Simulation summary

| Crystal | Space group | Functional | Remark | Result |
|---|---|---|---|---|
| SnAu2STe2 | P3m1 | r²SCAN | without LO-TO splitting | highest phonon wavenumber at q = 0 (without LO–TO splitting) 175 cm^-1 |
| TiRuCoGa | F-43m | rSCAN | - | near-Fermi-level density of states (DOS, window half-width ≈ 0.2 eV) 0.117 states/eV per atom |